Computed values

compound, symmetry, method, result
ScMg₆Y, "P4/mmm, tetragonal", DFT (LDA), energy of formation 0.0 eV per atom
YZrAl4, F-43m, PET-OMat-S (machine-learned potential), shear modulus (Hill average) 77.01 GPa; Young's modulus (Hill average) 181.2 GPa; elastic constant C11 198.8 GPa; elastic constant C12 40.68 GPa; elastic constant C44 75.66 GPa; Poisson's ratio (Hill average) 0.177